Relaxed structures from a DFT study of Ta on Cd's site in CdTe (F-43m)

They can include metastable forms, forms that only their symmetry keeps from distorting, and reference structures, such as a clean host or a free molecule. Many lattices were held, and may come from another functional. Learned potentials proposed many of the starting structures, and made any amorphous part.

A supercell with the defect (107 Cd, 1 Ta and 108 Te atoms, charge +3), relaxed in r2SCAN:
216
Lattice="0 0 19.6721 0 19.6724 0 -19.6724 0 0" pbc="T T T"
Cd -13.038 -0.001 0.001
Cd -6.637 0 -0.001
Cd -9.837 3.298 -0.001
Cd -13.115 6.557 0.003
Cd 0 6.636 0
Cd -16.374 9.836 0
Cd -9.837 9.837 0.001
Cd -3.299 9.837 0
Cd 0.001 13.037 0.001
Cd -6.558 13.115 0.004
Cd -9.837 16.374 0.001
Ta -19.667 19.67 0.004
Cd -3.374 3.374 0.122
Cd -16.304 16.305 0.116
Te -18.146 1.526 1.525
Te -1.524 18.15 1.523
Te -11.456 1.647 1.647
Te -4.958 1.627 1.628
Te -8.195 4.923 1.636
Te -1.627 4.958 1.629
Te -18.025 8.216 1.647
Te -11.48 8.192 1.638
Te -4.924 8.195 1.636
Te -14.748 11.476 1.636
Te -8.193 11.479 1.639
Te -1.646 11.456 1.647
Te -18.043 14.715 1.628
Te -11.477 14.749 1.637
Te -14.716 18.044 1.629
Te -8.217 18.026 1.647
Te -14.769 4.903 1.656
Te -4.904 14.769 1.657
Cd -9.837 0.001 3.299
Cd -13.089 3.28 3.28
Cd -6.59 3.303 3.303
Cd -16.393 6.584 3.28
Cd -9.837 6.565 3.283
Cd -3.303 6.59 3.304
Cd -13.107 9.835 3.283
Cd -6.566 9.837 3.283
Cd 0 9.837 3.298
Cd -16.369 13.083 3.302
Cd -9.836 13.107 3.283
Cd -3.279 13.089 3.28
Cd -13.084 16.37 3.303
Cd -6.584 16.394 3.281
Cd -3.372 0.12 3.372
Cd -0.119 3.37 3.371
Cd -19.555 16.304 3.368
Cd -16.305 19.557 3.368
Te -8.195 1.636 4.925
Te -14.77 1.655 4.902
Te -18.016 4.902 4.903
Te -11.475 4.918 4.918
Te -4.917 4.916 4.917
Te -14.754 8.197 4.919
Te -8.197 8.196 4.918
Te -1.635 8.195 4.924
Te -18.036 11.477 4.924
Te -11.475 11.474 4.919
Te -4.918 11.475 4.918
Te -14.754 14.754 4.917
Te -8.197 14.754 4.919
Te -1.655 14.771 4.902
Te -11.477 18.036 4.924
Te -4.903 18.017 4.904
Te -1.627 1.627 4.958
Te -18.043 18.044 4.957
Cd -13.117 0.003 6.556
Cd 0.001 -0.002 6.635
Cd -16.393 3.279 6.584
Cd -9.838 3.284 6.566
Cd -3.303 3.303 6.589
Cd -19.669 6.557 6.557
Cd -13.111 6.562 6.561
Cd -6.565 6.564 6.563
Cd -16.389 9.836 6.565
Cd -9.837 9.836 6.561
Cd -3.283 9.837 6.565
Cd -13.108 13.108 6.563
Cd -6.561 13.111 6.561
Cd -0.003 13.117 6.556
Cd -16.369 16.369 6.588
Cd -9.836 16.389 6.565
Cd -3.279 16.393 6.584
Cd -6.558 19.67 6.558
Te -18.025 1.646 8.217
Te -11.48 1.637 8.192
Te -4.924 1.636 8.196
Te -14.754 4.918 8.197
Te -8.198 4.919 8.197
Te -1.636 4.924 8.195
Te -18.034 8.193 8.193
Te -11.476 8.196 8.197
Te -4.919 8.197 8.196
Te -14.753 11.475 8.197
Te -8.196 11.475 8.196
Te -1.637 11.48 8.192
Te -18.036 14.749 8.196
Te -11.475 14.753 8.197
Te -4.918 14.754 8.197
Te -14.748 18.035 8.195
Te -8.193 18.034 8.193
Te -1.646 18.026 8.217
Cd -16.374 -0.001 9.835
Cd -9.837 0 9.835
Cd -3.299 0.001 9.836
Cd -13.107 3.283 9.835
Cd -6.567 3.284 9.837
Cd 0 3.298 9.835
Cd -16.389 6.566 9.835
Cd -9.837 6.562 9.836
Cd -3.283 6.566 9.836
Cd -13.11 9.837 9.836
Cd -6.562 9.836 9.835
Cd 0.001 9.837 9.835
Cd -16.389 13.107 9.836
Cd -9.836 13.11 9.835
Cd -3.283 13.107 9.834
Cd -13.107 16.389 9.836
Cd -6.566 16.389 9.835
Cd 0 16.374 9.836
Te -14.748 1.635 11.477
Te -8.194 1.638 11.479
Te -1.647 1.647 11.456
Te -18.036 4.924 11.477
Te -11.475 4.919 11.475
Te -4.919 4.919 11.475
Te -14.753 8.197 11.475
Te -8.197 8.197 11.476
Te -1.638 8.193 11.478
Te -18.033 11.479 11.479
Te -11.476 11.476 11.476
Te -4.919 11.475 11.474
Te -1.636 14.748 11.477
Te -14.754 14.754 11.475
Te -8.197 14.753 11.475
Te -18.025 18.025 11.457
Te -11.479 18.033 11.479
Te -4.924 18.037 11.477
Cd 0 0.001 13.036
Cd -6.559 0.003 13.114
Cd -16.368 3.303 13.081
Cd -9.836 3.283 13.106
Cd -3.281 3.281 13.088
Cd -13.108 6.565 13.108
Cd -6.562 6.562 13.111
Cd -0.003 6.559 13.113
Cd -16.389 9.837 13.107
Cd -9.836 9.837 13.11
Cd -3.284 9.835 13.105
Cd -19.669 13.114 13.114
Cd -13.111 13.112 13.111
Cd -6.564 13.108 13.107
Cd -16.393 16.393 13.089
Cd -9.837 16.389 13.106
Cd -3.304 16.369 13.081
Cd -13.115 19.668 13.114
Te -18.043 1.627 14.714
Te -11.477 1.635 14.748
Te -18.036 8.195 14.748
Te -1.636 11.476 14.748
Te -8.196 18.036 14.748
Te -1.628 18.044 14.714
Te -4.903 1.656 14.769
Te -14.755 4.917 14.755
Te -8.198 4.919 14.754
Te -1.656 4.904 14.769
Te -11.475 8.198 14.754
Te -4.919 8.198 14.754
Te -14.754 11.475 14.754
Te -8.197 11.476 14.754
Te -18.016 14.768 14.769
Te -11.475 14.754 14.754
Te -4.917 14.754 14.755
Te -14.768 18.016 14.769
Cd -16.3 0.118 16.301
Cd -19.548 3.376 16.296
Cd -0.118 16.3 16.3
Cd -3.374 19.551 16.298
Cd -9.837 -0.001 16.374
Cd -13.083 3.303 16.368
Cd -6.585 3.28 16.392
Cd -16.369 6.59 16.369
Cd -9.836 6.567 16.389
Cd -3.28 6.585 16.393
Cd -13.106 9.838 16.389
Cd -6.566 9.836 16.389
Cd 0 9.836 16.374
Cd -16.392 13.089 16.393
Cd -9.837 13.107 16.389
Cd -3.303 13.082 16.368
Cd -13.089 16.392 16.393
Cd -6.591 16.368 16.368
Te -14.714 1.628 18.045
Te -8.217 1.646 18.025
Te -11.477 4.924 18.036
Te -4.903 4.903 18.016
Te -18.043 4.958 18.045
Te -14.748 8.195 18.036
Te -8.193 8.193 18.035
Te -1.647 8.217 18.026
Te -18.025 11.455 18.026
Te -11.479 11.48 18.035
Te -4.924 11.477 18.037
Te -8.195 14.749 18.037
Te -1.627 14.714 18.043
Te -14.77 14.77 18.018
Te -11.456 18.026 18.026
Te -4.958 18.043 18.044
Te -18.149 18.149 18.146
Te -1.516 1.519 18.157
Cd -16.301 3.37 19.554
Cd -3.374 16.297 19.551
Cd -6.558 6.558 19.669
Cd -13.115 13.116 19.67
